DFT results

RPA@r2SCAN gives B1 MgS an E − EZB of -45.34 meV/atom.